compound  symmetry  theory  remark  ω_max(Γ) [cm⁻¹]
trigonal SnPbSSe  No. 156  rev-vdW-DF2  without LO-TO splitting  162